DFT results

According to r²SCAN, KHf5Se8 [#12] has a magnetic moment per atom of 0.00 Bohr magnetons per atom. According to r²SCAN, NaLi5Mg2V8B18F2 [#156] has a magnetic moment per atom of 0.00 Bohr magnetons per atom.